[r2SCAN+rVV10 with HSE06 band edges] ordered In₀.₇₅Al₀.₂₅As (No. 215), Rh_Al, alloy with ordered site occupancies: lowest thermodynamically stable charge state = -1 e
[r2SCAN with HSE06 band edges] silicon carbodiimide nitride (No. 41), Rh_Si (remark: the carriers may be the host's own; a charge may not be stable): lowest thermodynamically stable charge state = -4 e
[HSE06] zircon (ZrSiO₄), Agᵢ (remark: a lower state may be missing; the carriers may be the host's own; a further charge may be stable; this method missed its lab check): lowest thermodynamically stable charge state = -1 e
[r2SCAN with HSE06 band edges] ferroelectric LiNbO3 (R3c), K on Li's site (remark: a further charge may be stable): lowest thermodynamically stable charge state = 0.00 e
[DD-RSH-CAM] rhombohedral barium metatitanate, Mo_Ti (remark: a charge may not be stable; the carriers may be the host's own; a further charge may be stable): lowest thermodynamically stable charge state = -2 e
[HSE06] m-hafnium(IV) oxide, Ir_Hf: lowest thermodynamically stable charge state = -5 e
[HSE06] InAl3As4 (P-43m), Au on In's site, an ordered alloy: lowest thermodynamically stable charge state = -2 e
[HSE06] Al8SbAs7 (F-43m), H on Sb's site, an ordered alloy (remark: a charge may not be stable; a further charge may be stable): lowest thermodynamically stable charge state = -2 e